Simulation summary

CuZn2V2O8 [P-1] by r2SCAN+U+rVV10 -> magnetization M 0.00 μB per atom
BaNdEuNbO6 [P-1] by DFT (r2SCAN) (remark: 4f moments left out) -> magnetization M 0.00 μB per atom
SnAlCuS4 [Imma] by DFT (r2SCAN) -> magnetization M 0.00 μB per atom
NaSr4B3N6 [Im-3m] by DFT (r2SCAN) -> magnetization M 0.00 μB per atom
NbSi [Pnma] by DFT (r2SCAN) -> magnetization M 0.00 μB per atom
Sb2OSe2 [C2/m] by vdW-DF3-opt2 -> magnetization M 0.00 μB per atom
NpSr3O6 [R-3] by DFT (r2SCAN) (remark: the magnetic order is undecided) -> magnetization M 0.00 μB per atom
HgAg2SiTe3Se [Cm] by r2SCAN+rVV10 -> magnetization M 0.00 μB per atom